Computed values

amorphous phase of In-Ga-Zn-O with 1:1:2 cation stoichiometry, Zn atom (bonded to 4 O; 2.74 Å from the defect) at an O vacancy (charge +2; the missing O was bonded to 2 In and 2 Zn; nearest metals Zn at 2.1 Å, In at 2.1 Å, In at 2.5 Å, Zn at 2.7 Å and Zn at 3.3 Å) by HSE06 on r2SCAN geometries (remark: such values missed their lab check; a learned potential made the glass) -> quadrupole coupling C_Q of ⁶⁷Zn 25.1 MHz
amorphous InGaZnO4 of low density (5.53 g/cm³), Zn atom (bonded to 4 O; 3.76 Å from the defect) at an O vacancy (charge 0; the missing O was bonded to 3 In and 1 Zn; nearest metals In at 1.7 Å, Zn at 2.0 Å, In at 2.5 Å, In at 2.9 Å and In at 2.9 Å) by DFT-r2SCAN (remark: such values missed their lab check; a learned potential made the glass; the sign means little, as η is near 1) -> quadrupole coupling C_Q of ⁶⁷Zn 23.8 MHz, field-gradient asymmetry η 0.94
a-InZnO (In:Zn = 1:2), Zn atom (bonded to 4 O at 1.92 to 2.11 Å) (the higher in coupling of 2 such), pristine, quenched model 1 by DFT-r2SCAN (remark: such values missed their lab check; a learned potential made the glass) -> quadrupole coupling C_Q of ⁶⁷Zn 17.4 MHz, field-gradient asymmetry η 0.84
amorphous phase of In-Ga-Zn-O with 3:1:2 cation stoichiometry, Zn atom (bonded to 4 O; 2.81 Å from the defect) at interstitial H (charge -1; as a hydroxyl; nearest metals Ga at 2.5 Å, In at 2.8 Å, Zn at 2.8 Å, Zn at 3.2 Å and Ga at 3.3 Å) by LAK on r2SCAN geometries (remark: such values missed their lab check; a learned potential made the glass; it may ionize in a larger cell; metals trap two of the electrons, and in HSE06 such forms are almost never as stable as charge +1; the sign means little, as η is near 1) -> quadrupole coupling C_Q of ⁶⁷Zn -23.5 MHz
a-InZnO (In:Zn = 1:3), Zn atom (bonded to 4 O; 2.95 Å from the defect) at an O vacancy holding one H (charge -1; as H on metal; the missing O was bonded to 4 Zn; nearest metals Zn at 1.3 Å, Zn at 1.7 Å, Zn at 1.7 Å, Zn at 2.8 Å and In at 3.3 Å) by DFT-r2SCAN (remark: such values missed their lab check; a learned potential made the glass; it may ionize in a larger cell; metals trap two of the electrons, and in HSE06 such forms are almost never as stable as charge +1; includes a lasting rearrangement of the glass; the sign means little, as η is near 1) -> quadrupole coupling C_Q of ⁶⁷Zn -10.1 MHz, field-gradient asymmetry η 0.90
amorphous phase of In-Ga-Zn-O with 1:1:4 cation stoichiometry, Zn atom (bonded to 4 O; 2.32 Å from the defect) at interstitial H (charge +1; as a hydroxyl; nearest metals Zn at 2.3 Å, Zn at 2.4 Å, Zn at 2.4 Å, Zn at 2.6 Å and Zn at 2.7 Å) by DFT-r2SCAN (remark: such values missed their lab check; a learned potential made the glass; includes a lasting rearrangement of the glass) -> quadrupole coupling C_Q of ⁶⁷Zn -13.8 MHz, field-gradient asymmetry η 0.34
amorphous Ga-Zn oxide (Ga:Zn = 1:5), Zn atom (bonded to 4 O; 3.89 Å from the defect) (the lower in coupling of 2 such) at interstitial H (charge +1; as a hydroxyl; nearest metals Zn at 2.6 Å, Zn at 2.7 Å, Zn at 2.8 Å, Zn at 3.0 Å and Zn at 3.0 Å) by DFT-r2SCAN (remark: such values missed their lab check; a learned potential made the glass; includes a lasting rearrangement of the glass) -> quadrupole coupling C_Q of ⁶⁷Zn 13.3 MHz, field-gradient asymmetry η 0.69
amorphous Ga-Zn oxide (Ga:Zn = 1:1), Zn atom (bonded to 4 O; 2.94 Å from the defect) at an O vacancy holding one H (charge +1; as H on metal; the missing O was bonded to 2 Ga and 2 Zn; nearest metals Ga at 1.8 Å, Zn at 2.0 Å, Ga at 2.5 Å, Zn at 2.7 Å and Zn at 2.9 Å) by HSE06 on r2SCAN geometries (remark: such values missed their lab check; a learned potential made the glass; the sign means little, as η is near 1) -> quadrupole coupling C_Q of ⁶⁷Zn -31.7 MHz